gaseous Zn(NHtBu)2, name: bis(tert-butylamido)zinc by G0W0@ωB97X-D3(BJ)//ωB97X-D3(BJ) → IE of occupied level 1, numbered from the top with degenerate levels merged 8.2 eV